Simulation summary

[MVS] tetragonal Co2PrSi2 (No. 139), neutral Co vacancy (VCo), 25 atoms per supercell (remark: doubtful: the cells may be in different spin or electronic states, so their differences needn't come from the stated change): density of states within about 0.4 eV of the Fermi level = 0.810 states/eV per atom, spin polarisation near the Fermi level = 19.46 %